RPBE on r2SCAN+rVV10 geometries run on uncovered (10-10) face of ruthenium finished: vacuum work function = 4.57 eV